Calculations on Bi2MnFeO6 (R3, rhombohedral) with DFT-PBEsol yield a lattice constant a of 5.492 Å, a lattice constant c of 13.41 Å, a density of 8.882 g/cm³ and a mean distance to the nearest neighbour of 2.021 Å.